Computed values

[DD-PBE0 on HSE06 geometries] ordered Hf0.5Zr0.5O2 (Pc), Sr_{Hf}–Sr_{Hf} pair, polar orthorhombic phase, Hf and Zr in alternate (001) planes, charge -1, spin 1/2, about C1 symmetry, nucleus: Sr with 8 O at 2.34 to 3.08 Å, part of the defect, 3.51 Å from the atom with the most spin (remark: this charge is never the stable one; the isotropic part lacks core polarization): a_iso(⁸⁷Sr) = -0.12 MHz, ⁸⁷Sr anisotropic hyperfine coupling b (A∥ = a + 2b) = -0.08 MHz
[LAK on r²SCAN geometries] amorphous In-Ga oxide (In:Ga = 2:1), O atom (bonded to 1 In and 2 Ga; 2.55 Å from the defect) at an O vacancy holding one H (charge -1; as H on metal; the missing O was bonded to 4 In; nearest metals In at 2.1 Å, In at 2.2 Å, In at 2.3 Å, In at 2.4 Å and Ga at 2.7 Å) (remark: such values missed their lab check; a learned potential made the glass; it may ionize in a larger cell; metals trap two of the electrons, and in HSE06 such forms are almost never as stable as charge +1): ¹⁷O NMR quadrupolar coupling parameter C_Q = 4.98 MHz
[PBE0-D3(BJ)/SMD//B3LYP-D4] cleavage of the Si–O bond by aqueous F⁻ in the SiH2(GeH3)-OH cluster model of SiGe, microsolvated by 3 extra waters, 1 mol/L etchant, associative route (remark: this method missed its lab check; the change with temperature is unreliable; rough, as its top isn't a saddle): log10 of the pseudo-first-order Eyring rate constant per bond in s⁻¹ at 80 °C and 1 mol/L etchant = -0.7
[rev-vdW-DF2] CH3OH(ads) → CH3O(ads) + H(ads) on Ru(0001) with 1.3 nm⁻² of preadsorbed hexafluoroacetylacetonate, 1.59 nm² cell, hfac: hexafluoroacetylacetonate (remark: this method missed its lab check on clean surfaces' barriers; the barrier may be too high, as the path starts above the reactants' lowest state): transition-state energy relative to the adsorbed reactant = 1.16 eV, reverse E_a relative to isolated adsorbed products = 1.62 eV